Compound & Space group & Method & Result \\
\hline
trigonal Ti-Fe-Co compound Ti3Fe2Co & No. 164 & DFT-r2SCAN & log-log slope of magnetic moment versus volume 4.66; hydrostatic bulk modulus 141 GPa \\
rhombohedral ordered Hf0.75Ti0.25S2 & No. 166 & r2SCAN+rVV10 & shear modulus of elasticity 20.9 GPa; modulus of elasticity 53.0 GPa; Poisson's ratio 0.27; ρ 5.24 g/cm^3; hydrostatic bulk modulus 28.5 GPa; A_U 14 \\
monoclinic LaCl2F & No. 15 & DFT-r2SCAN & n(La 5d) per atom summed over filled states 1.1; centre of gravity of the occupied La 5d states with respect to the top of the valence band -2.38 eV; n(La 4f) per atom summed over filled states 0.2; centre of gravity of the occupied La 4f states with respect to the top of the valence band -1.78 eV; n(Cl 3p) per atom summed over filled states 5.4; centre of gravity of the occupied Cl 3p states with respect to the top of the valence band -1.11 eV \\
tetragonal Cr-Ni-Zn compound Cr2Ni9Zn & No. 123 & DFT-r2SCAN & ε_1 at 633 nm -18; ε″(633 nm) 36 \\
monoclinic vanadium fluoride (VF4) & No. 14 & r2SCAN+U+rVV10 shifted to the HSE06 gap & threshold energy for direct absorption of 1 per micrometer 4.12 eV; calculated optical absorption onset relative to E_g 0.09 eV; threshold energy for direct absorption of 10 per micrometer 4.94 eV; optical absorption coefficient for vertical transitions at a wavelength of 589 nm 0.00 per μm; photovoltaic efficiency limit of a 0.5 μm film from direct optical transitions 0.0 % \\
orthorhombic W-Mo compound WMo2 & No. 65 & DFT-r2SCAN & Mo–Mo nearest-neighbor distance 2.73 Å; shortest W–Mo bond length 2.73 Å \\
orthorhombic cesium scandium neptunium sulfide (CsScNpS5) & No. 63 & r2SCAN+rVV10 & electron effective mass along the a axis 3.5 m_e; m_e* along c 42 m_e \\
La3BS6 & Cmc21 & DFT-r2SCAN & shortest B–S bond length 1.95 Å; shortest La–S bond length 2.77 Å \\